Calculated properties

With DFT-HSE06, we obtain for In<sub>3</sub>B<sub>2</sub>As<sub>5</sub> [#44] a calculated direct band gap of 0.570 eV and a directionally averaged hole effective mass (harmonic mean) of 0.101 mₑ.